DFT results

1. the aqueous cleavage of the Si-N bond of Si(OSiH3)2(NH2)-NHSiH3 (a cluster model of silicon oxynitride) by acid hydrolysis with H3O⁺, 3 further explicit waters, etchant at 1 mol/L, associative path: r2SCAN-D4/SMD//B3LYP-D4 (remark: this method missed its lab check; in ωB97M-V/SMD it lies below a neighboring minimum, so is no barrier from that side) Gibbs energy of the second transition state relative to the separated reactants (H transfer, 25 °C) 3.0 kJ/mol
2. amorphous Al3O3N, reaction Al-N + H2O → Al-OH + H-N of one molecule with one Al-N bond, at one 1.87 Å bond picked for a low transition state, with the attacked Al bonded to 3 O and 1 N, and the leaving N to 4 Al at angles of 87°, 116° and 129° to the bond, at the transition state: r2SCAN+rVV10 (remark: a learned potential made the glass; other bonds change too; the attacked bond doesn't fully break) Bader charge of the attacked Al 2.47 e, Bader charge of the leaving N -2.19 e, Bader charge of the molecule's O -1.42 e, Bader charge of the transferred H 0.50 e
3. decomposition of SiH3N(CH3)2* to SiH2N(CH3)2* + H* over Ni/Si-terminated NiSi(111) in the presence of coadsorbed CH2CHCH2 (1.7 nm⁻²), in-plane cell area 1.16 nm²: RPBE//rev-vdW-DF2 (remark: it binds differently on the clean surface; the clean surface's value is doubtful) energy of the transition state less that on the clean surface, both relative to the gas 0.38 eV
4. loss of one Br atom from adsorbed SiBrI3 to the surface, forming SiI3* and Br*, on Si-terminated WSi2(112) in the tetragonal phase: harmonic transition-state theory on optB88-vdW//rev-vdW-DF2 (remark: the same calculation in rev-vdW-DF2 missed its lab check on barriers; the barrier may be far too high, as the path may not begin at the reactant's lowest pose; the saddle is mainly another motion than the bond's breaking; further bonds break past the saddle) log10 of the backward rate constant in s⁻¹ (300 °C, per site at unit coverages) 1.7, log10 of the reaction probability per collision from the gas (300 °C) 0.0
5. isolated neutral La–Hg atom pair, lowest-lying state found, unrestricted orbitals: scalar-relativistic r2SCAN net number of unpaired spins (2.8 Å apart) 3, net number of unpaired spins (3 Å apart) 3
6. Ga-doped m-ZrO2 (P21/c), 6.25 cat% Ga, with 1.56% compensating O vacancies, ε_xx = ε_yy = +2% referred to the polar phase's (111) plane, this phase's own lowest-energy orientation, one SQS realization, Zr30Ga2O63: r2SCAN+rVV10 (remark: not checked against measurements; functionals disagree widely) mean static permittivity (at fixed strain) 35.1, static permittivity normal to the film (at fixed strain, with its long axis at about 55° to the film's normal, its twofold axis at about 55° to the film's normal and the normal within its obtuse angle) 40.9, lowest principal static permittivity (at fixed strain) 21.5, middle principal static permittivity (at fixed strain) 22.6, highest principal static permittivity (at fixed strain) 61.2
7. OH-terminated amorphous Ta2O5 (4.7 OH nm⁻²), reaction BuPO3H2 → PC4H10O3* + H* (BuPO3H2 = butylphosphonic acid), 1.27 nm² supercell, gas pressure 10 Pa: transition-state theory on ωB97M-V//r2SCAN+rVV10 (remark: r2SCAN+rVV10 missed its lab check on sticking probabilities; a higher saddle may lie on the way; no saddle was found; one patch of a glass that a learned potential made; the slab has a lower form) log10 of the forward rate per site in s⁻¹, ignoring the reverse reaction (250 °C) 4.3
8. OH-terminated amorphous HfO2 (6.7 OH nm⁻²), tetrakis(tert-butoxo)hafnium adsorbed on a full inhibitor layer of ethanol (bound by EtOH + OH* → C2H5O* + H2O; 5.9 per nm²), A = 1.19 nm² per cell: transition-state theory on optB88-vdW//r2SCAN+rVV10 (remark: not checked against measurements; crowded by its periodic images; one patch of a glass that a learned potential made; with estimated vibrations) Arrhenius activation energy of molecular desorption (250 °C) 1.34 eV, log10 of the rate constant of molecular desorption in s⁻¹ (150 °C) 4.8, log10 of the rate constant of molecular desorption in s⁻¹ (250 °C) 7.9, log10 of the rate constant of molecular desorption in s⁻¹ (350 °C) 10.0
9. the reaction Co(CH3C(CH2)CH3)(tmeda)Cl* → Co(tmeda)Cl* + CH3C(CH2)CH3* on Al/Co-terminated CoAl(110), tmeda: tetramethylethylenediamine: harmonic transition-state theory on RPBE//rev-vdW-DF2 (remark: the barrier may be far too high, as the path may not begin at the reactant's lowest pose; no saddle, as the path falls straight to the products; further bonds break past the saddle) log10 of the backward rate constant in s⁻¹ (300 °C, per site at unit coverages) -0.3
10. C2 on the Co/Si-terminated (100) surface of CoSi: RPBE//rev-vdW-DF2 (remark: the same calculation in rev-vdW-DF2 missed its lab check) formation energy (against CH4(g) and H2(g)) 4.53 eV
11. 4-layer-thick MoS2 nanosheet with an AbA BcB CaC AcA stacking pattern, stacking sequence read from the bottom up, capital letters denote anions: r2SCAN+rVV10 lattice constant (fixed at the lone layer's) 3.171 Å
12. the gas-phase dissociation InMe2(SiH3) → InMe2 + SiH3: ωB97M-V//ωB97X-D3(BJ) (remark: not checked against measurements) bond dissociation energy at 0 K 2.71 eV
13. InP [F-43m], Cd on In's site at the antiphase boundary on (110), after sliding sideways from the ideal structure, charge -1: HSE06 on r2SCAN geometries (remark: not checked against measurements; the reference site may not be converged) segregation energy (on the site nearest the fault plane, negative if bound) 0.173 eV, segregation energy (on the lowest site near the fault, negative if bound) -0.078 eV
14. gas-phase dissociation MoMeCl → MoCl + CH3: PBE0-D3(BJ)//ωB97X-D3(BJ) (remark: not checked against measurements) bond dissociation energy at 0 K 2.29 eV
15. gaseous SnMe2⁺, doublet, cation of: dimethyltin: ωB97X-D3(BJ) Hirshfeld charge on the Sn atom 0.85 e, Hirshfeld charge on each methyl ligand 0.08 e, Hirshfeld spin population on the Sn atom 0.64, Hirshfeld spin population on each methyl ligand 0.18
16. cubic yttria [#206], missing O atom, charge +1, spin 1/2, about C1 symmetry, nucleus: Y with 5 O at 2.16 to 2.29 Å, 3.71 Å from the atom with the most spin: DD-PBE0 on HSE06 geometries net spin on the atom (in its Voronoi cell) 0.127 electrons
17. 5-fold site on the GaF3(01-12) surface, reaction Ga* + F* + H(Me2amd)(g) → Ga(Me2amd)* + HF(g) (Me2amd = N,N'-dimethylacetamidinate) at a top Ga atom (originally bonded to 5 F), surface area of 2.01 nm² per cell: rev-vdW-DF2//r2SCAN+rVV10 (remark: not checked against measurements) reaction energy of the ligand's uptake -1.42 eV
18. L12 LiAl3: r2SCAN+SOC (remark: not checked against measurements) product ρλ of resistivity and mean free path (constant mean free path) 8.16 ×10⁻¹⁶ Ω m²
19. CH4 adsorbed on Ir(211): optB88-vdW//rev-vdW-DF2 (remark: the same calculation in rev-vdW-DF2 missed its lab check) adsorption energy (negative if bound) -0.22 eV
20. amorphous InGaZnO4 of low density (4.75 g/cm³), O atom (bonded to 2 Ga and 1 Zn; 2.73 Å from the defect) at an O vacancy (charge +2; the missing O was bonded to 1 In, 1 Ga and 1 Zn; nearest metals Zn at 1.7 Å, In at 2.3 Å, Ga at 2.3 Å, Ga at 3.3 Å and Zn at 3.5 Å): r2SCAN (remark: such values missed their lab check; a learned potential made the glass; the sign means little, as η is near 1) quadrupole coupling C_Q of ¹⁷O -5.12 MHz, field-gradient asymmetry η 0.93
21. gas-phase reaction BH2(iBu) → BH3 + Me2C=CH2: ωB97M-V magnitude of the transition state's imaginary frequency 160 cm-1, C-H distance in the transition state (breaking bond) 1.864 Å, B-C distance in the transition state (breaking bond) 1.783 Å, B-H distance in the transition state (forming bond) 1.218 Å
22. gas-phase dissociation Al(SiMe3)Cl⁺ (rearranged) → Al(SiMe3)⁺ + Cl: ωB97M-V//ωB97X-D3(BJ) (remark: not checked against measurements; unsure, as CCSD(T) disagrees) dissociation energy at 0 K 4.81 eV
23. amorphous oxide of In and Ga in the atomic ratio 1:1, O atom (bonded to 1 In and 2 Ga at 1.85 to 2.09 Å), pristine, quenched model 3: LAK on r2SCAN geometries (remark: such values missed their lab check; a learned potential made the glass) quadrupole coupling C_Q of ¹⁷O 5.66 MHz
24. trinickel aluminide [#221], boron trapped by the nickel vacancy, B adjacent to 5 Ni: r2SCAN (remark: not checked against measurements; run without spin, though r2SCAN would give the crystal moments) binding energy of interstitial B to the vacancy (positive if they attract, without zero-point energy) 0.44 eV, binding energy of interstitial B to the vacancy (positive if they attract, with zero-point energy) 0.47 eV